Computed values

With TASK on r2SCAN geometries, we obtain for InAs (F-43m) at 6.25% Cd occupancy of the In site (1.1×10²¹ Cd atoms per cm³) (periodic impurity array (q = 0), undoped r2SCAN+rVV10 latt. params., w/o SOC) (remark: not checked against measurements) an energy difference between the valence band edge and the Fermi level (Ev − EF) of 0.270 eV and an EC − EF of 0.942 eV.
Calculations on 3C-SiC (F-43m) with B on 6.25% of the Si sites (3.0×10²¹ cm⁻³) (periodic array of neutral dopants, at the undoped r2SCAN lattice, no spin-orbit coupling) with LAK on r2SCAN geometries (remark: not checked against measurements) yield a hole Fermi energy Ev − EF of the undoped host at equal hole density in the rigid-band approximation of 0.267 eV and a DOS at the Fermi level in the rigid-band approximation (undoped host, same hole density) of 1.6e+22 per eV per cm³.
With HSE06 on r2SCAN+rVV10 geometries, we obtain for V-doped 2H-WS₂ (P63/mmc, 12.5% of W sites substituted, 2.3×10²¹ cm⁻³) (layered bulk, neutral dopants in a periodic supercell, undoped r2SCAN+rVV10 lattice parameters, without SOC) (remark: not checked against measurements) a valence band maximum relative to the Fermi level in the undoped crystal with the same hole density and a uniform neutralising background of 0.773 eV.
Calculations on 4H-SiC (P63mc) with B on 2.08% of the C sites (1.0×10²¹ cm⁻³) (periodic array of neutral dopants, site beside 4 Si (quasi-cubic), at the undoped r2SCAN lattice, site symmetry 3m, no spin-orbit coupling) with LAK on r2SCAN geometries (remark: not checked against measurements; another form is close in energy, and other methods may prefer it) yield a hole Fermi energy Ev − EF of the undoped host at equal hole density in the rigid-band approximation of 0.165 eV and a DOS at the Fermi level in the rigid-band approximation (undoped host, same hole density) of 9.2e+21 per eV per cm³.
Calculations on Ge (Fd-3m) substitutionally doped with 1.4×10²¹ cm⁻³ Ga (3.12 at.%) (periodically repeated neutral dopants, lattice constants fixed at the undoped r2SCAN values, no SOC, L-point conduction band edge) with DFT-r2SCAN (remark: not checked against measurements) yield a valence band maximum relative to the Fermi level in the undoped crystal with the same hole density and a uniform neutralising background of 0.492 eV.
Calculations on gallium-doped 3C-SiC (F-43m) with [Ga_Si] = 4.5×10²⁰ cm⁻³ (0.926% of that sublattice) (neutral dopants arranged periodically, fixed undoped r2SCAN cell, without spin-orbit interaction) with LAK on r2SCAN geometries (remark: not checked against measurements) yield an energy difference between the valence band edge and the Fermi level (Ev − EF) of 0.053 eV and an EC − EF of 2.140 eV.
With DFT-r2SCAN, we obtain for SiGe (F-43m) at 6.25% Ga occupancy of the Si site (1.5×10²¹ Ga atoms per cm³) (periodically doped ordered alloy, neutral impurities, r2SCAN cell parameters from before doping, excluding SOC) (remark: not checked against measurements) an energy difference between the valence band edge and the Fermi level (Ev − EF) of 0.425 eV and an EC − EF of 1.118 eV.
Calculations on GaAs (F-43m) at 6.25% C occupancy of the As site (1.4×10²¹ C atoms per cm³) (neutral dopants arranged periodically, fixed undoped r2SCAN cell, without spin-orbit interaction) with TASK on r2SCAN geometries (remark: not checked against measurements) yield a hole Fermi energy Ev − EF of the undoped host at equal hole density in the rigid-band approximation of 0.364 eV and a DOS at the Fermi level in the rigid-band approximation (undoped host, same hole density) of 6.1e+21 per eV per cm³.
Calculations on F-43m SiGe containing 8.7×10²⁰ cm⁻³ of B_Si defects (3.7% of Si sites) (periodically doped ordered alloy, neutral impurities, r2SCAN cell parameters from before doping, excluding SOC) with TASK on r2SCAN geometries (remark: not checked against measurements) yield an energy difference between the valence band edge and the Fermi level (Ev − EF) of 0.365 eV and an EC − EF of 1.447 eV.
With LAK on r2SCAN geometries, we obtain for GaAs (F-43m) with Be on 6.25% of the Ga sites (1.4×10²¹ cm⁻³) (periodic array of neutral dopants, at the undoped r2SCAN lattice, no spin-orbit coupling) (remark: not checked against measurements) a hole Fermi energy Ev − EF of the undoped host at equal hole density in the rigid-band approximation of 0.342 eV and a DOS at the Fermi level in the rigid-band approximation (undoped host, same hole density) of 6.5e+21 per eV per cm³.
With TASK on r2SCAN+rVV10 geometries, we obtain for P-doped 2H-MoS₂ (P63/mmc) with 1% of S sites substituted (3.7×10²⁰ cm⁻³) (layered bulk, neutral dopants in a periodic supercell, undoped r2SCAN+rVV10 lattice parameters, without SOC) (remark: not checked against measurements) a hole Fermi energy Ev − EF of the undoped host at equal hole density in the rigid-band approximation of 0.252 eV and a DOS at the Fermi level in the rigid-band approximation (undoped host, same hole density) of 2.2e+21 per eV per cm³.
Calculations on SiGe (F-43m) with B on 3.12% of the Si sites (7.3×10²⁰ cm⁻³) (ordered alloy, periodic array of neutral dopants, at the undoped r2SCAN lattice, no spin-orbit coupling) with LAK on r2SCAN geometries (remark: not checked against measurements) yield a hole Fermi energy Ev − EF of the undoped host at equal hole density in the rigid-band approximation of 0.289 eV and a DOS at the Fermi level in the rigid-band approximation (undoped host, same hole density) of 4.1e+21 per eV per cm³.